Mg dopant at a twin boundary on the (213̄1) plane of hcp ruthenium, substituting for Ru, 1.07 solute atoms per nm² | r²SCAN | shortest Mg–Ru interatomic distance: 2.65 angstrom | Bader partial charge on the Mg solute: 1.59 e | extra boundary-normal displacement of the grains compared with the clean boundary (positive = expansion): 0.04 angstrom